First-principles data

We ran HSE06 on a neutral Ba vacancy in Ba2Zr3O8 [C2/m] (26-atom cell, from the pure elements) (remark: doubtful: it includes the strain energy of another functional's geometry) and found that its E$_{f}$ is 9.87 eV.
We ran r2SCAN+SOC on the neutral point defect Vac$_\text{In}$ in Pd$_{3}$Au$_{2}$In$_{2}$ [No. 166] (28-atom cell, from the pure elements) (remark: doubtful: it includes the strain energy of another functional's geometry) and found that its E$_{f}$ is 1.85 eV.
We ran PET-OMAD-S (machine-learned potential) on a neutral Zr-on-Cu antisite in ZrCuAl2 [P4/mmm] (32-atom cell, from the pure elements) and found that its E$_{f}$ is 0.59 eV.
When a neutral Nb vacancy in TaNb4Si3 [C2/c] (32-atom cell, from the pure elements) is calculated with PBEsol, the E$_{f}$ is 3.46 eV.
We ran PET-OMAD-S (machine-learned potential) on the neutral point defect Sc$_\text{Zr}$ in ScZr$_{2}$Au$_{6}$ [No. 12] (27-atom cell, from the pure elements) and found that its E$_{f}$ is -0.57 eV.
We ran HSE06 on the neutral point defect Al$_\text{As}$ (site 5 of 7) in InGa$_{4}$Al$_{2}$As$_{7}$ [No. 160] (42-atom cell, from the pure elements) (remark: doubtful: it includes the strain energy of another functional's geometry) and found that its E$_{f}$ is 3.07 eV.
When a neutral H interstitial in Sc2IrCo [P4/mmm] (32-atom cell, from the pure elements) is calculated with SevenNet-0 (machine-learned potential), the E$_{f}$ is -0.32 eV.
When the neutral point defect Se$_\text{i}$ in Ca$_{5}$MnSe$_{6}$ [No. 12] (36-atom cell, from the pure elements) is calculated with SevenNet-0 (machine-learned potential), the E$_{f}$ is 1.28 eV.
We ran r2SCAN+SOC on the neutral point defect Mo$_\text{V}$ (next to 4 Mo and 4 V) in V$_{5}$Mo$_{4}$ [No. 139] (27-atom cell, Mo-rich) (remark: doubtful: it includes the strain energy of another functional's geometry) and found that its E$_{f}$ is -0.37 eV.
We ran PET-OMAD-S (machine-learned potential) on the neutral point defect Vac$_\text{Ir}$ in Y$_{3}$Ir$_{2}$NiAl$_{3}$ [No. 157] (27-atom cell, from the pure elements) and found that its E$_{f}$ is 1.76 eV.
When the neutral point defect Mg$_\text{i}$ in MgCd$_{2}$HgTe$_{4}$ [No. 6] (32-atom cell, from the pure elements) is calculated with MACE-MPA-0 (machine-learned potential), the E$_{f}$ is -0.18 eV.
When a neutral Ir vacancy (8-fold site) in MgIr2Sn2 [Pmmn] (30-atom cell, from the pure elements) is calculated with SevenNet-l3i5 (machine-learned potential), the E$_{f}$ is 0.55 eV.
When the neutral point defect Vac$_\text{O}$ in Y$_{2}$ScInO [No. 123] (30-atom cell, from the pure elements) is calculated with LDA (remark: doubtful: it includes the strain energy of another functional's geometry), the E$_{f}$ is 7.41 eV.
When the neutral point defect Vac$_\text{C}$ (next to 1 Nb and 5 Zr) in Zr$_{3}$NbC$_{4}$ [No. 65] (32-atom cell, from the pure elements) is calculated with PBEsol, the E$_{f}$ is 0.95 eV.
When the neutral point defect Vac$_\text{Cd}$ (site 3 of 6) in MgCd$_{6}$Se$_{6}$Te [No. 160] (42-atom cell, from the pure elements) is calculated with PET-MAD-S 1.6+D3(BJ) (machine-learned potential), the E$_{f}$ is 3.45 eV.
When the neutral point defect O$_\text{i}$ in CsCu$_{4}$S$_{3}$ [No. 123] (32-atom cell, from the pure elements) is calculated with PBEsol, the E$_{f}$ is -0.99 eV.